DFT (PBEsol) gives InGa$_3$N$_4$ in P3m1, no. 156 (-2% uniaxial strain along [0001]) a lattice parameter a of 3.279 Å, a cell parameter along the c axis of 10.49 Å, a ρ of 6.459 g cm⁻³, a mean nearest-neighbour distance of 1.950 Å, a minimum first-shell distance around In of 2.066 Å and a maximum first-shell bond length around indium of 2.146 Å. DFT (PBEsol) gives ZrGeSi in C2/c, no. 15 a lattice parameter a of 5.140 Å, a cell length b of 8.752 Å, a cell parameter along the c axis of 5.195 Å, a ρ of 6.278 g cm⁻³, a mean nearest-neighbour distance of 2.681 Å and a conventional-cell β of 119.6 °.